Calculated properties

Pt (space group Fm-3m), Au on Pt's site at the 1/2⟨110⟩ edge dislocation, Burgers vector 1/2⟨110⟩, line along ⟨112⟩, glide plane (111), one defect per 9.6 Å of line by r2SCAN on PBEsol geometries (remark: this method missed its lab check in other metals) -> dislocation binding energy Eb (Eb > 0 means attraction) 0.31 eV
carborundum (space group P63mc), substitutional As on the Si site at the Si-core 90° Shockley partial in the basal plane, 4H polytype, Burgers vector 1/3⟨1-100⟩, line along ⟨11-20⟩, glide plane (0001), core structure: glide set, with the single-period reconstruction, one defect per 12.3 Å of line by HSE06 on r2SCAN geometries (remark: the same calculation in r2SCAN missed its lab check in Si) -> binding energy to the dislocation (positive = attractive) at a Fermi level 0.76 eV above the VBM 0.82 eV, binding energy to the dislocation (positive = attractive) at a Fermi level 2.61 eV above the VBM 2.18 eV
gold (space group Fm-3m), He on an interstitial site at the 90° (edge) 1/2⟨110⟩ dislocation, b = 1/2⟨110⟩, line direction ⟨112⟩, slip plane (111), defect spacing of 10.0 Å along the line by r2SCAN on PBEsol geometries (remark: this method missed its lab check in other metals) -> dislocation binding energy Eb (Eb > 0 means attraction) 1.21 eV
Mo (space group Im-3m), Cr on Mo's site at the 1/2⟨111⟩ 71° mixed dislocation, Burgers vector 1/2⟨111⟩, line along ⟨111⟩, glide plane (110), one defect per 8.1 Å of line by PBEsol (remark: the same calculation in r2SCAN missed its lab check in other metals) -> dislocation binding energy Eb (Eb > 0 means attraction) 0.73 eV
Ta (space group Im-3m), Mo on Ta's site at the 1/2⟨111⟩ edge dislocation, Burgers vector 1/2⟨111⟩, line along ⟨112⟩, glide plane (110), one defect per 8.0 Å of line by RPBE on PBEsol geometries (remark: the same calculation in r2SCAN missed its lab check) -> dislocation binding energy Eb (Eb > 0 means attraction) 0.12 eV
elemental silicon (space group Fd-3m), Si-site Mg at a perfect (undissociated) screw dislocation, Burgers vector 1/2⟨110⟩, line along ⟨110⟩, core structure: glide set, reconstructed with a double period, one defect per 15.4 Å of line by HSE06 on r2SCAN geometries (remark: the same calculation in r2SCAN missed its lab check) -> segregation energy from the bulk (charge state -1) to the dislocation core (charge state 0), Fermi level at mid-gap, sign chosen so that positive means attraction 1.38 eV, dislocation binding energy of the defect with charge 0, positive if attractive 1.51 eV, dislocation binding energy of the defect with charge -1, positive if attractive 1.17 eV
boron monoarsenide (space group F-43m), substitutional O on the As site at the As-core 90° Shockley partial, Burgers vector 1/6⟨112⟩, line along ⟨110⟩, glide plane (111), core structure: glide set, with the double-period reconstruction, one defect per 13.5 Å of line by r²SCAN (remark: this method missed its lab check in Si; includes the potential of a charged line, which depends on the cell) -> dislocation binding energy of the defect with charge -1, positive if attractive 3.58 eV
columbium (space group Im-3m), substitutional Os (Nb site) at the 1/2⟨111⟩ dislocation of screw character, dislocation with b = 1/2⟨111⟩ lying along ⟨111⟩, defect–image distance 8.5 Å along the line by r2SCAN on PBEsol geometries (remark: this method missed its lab check in other metals; only the best place tried, as it's hardly bound or is repelled) -> dislocation binding energy Eb (Eb > 0 means attraction) -0.05 eV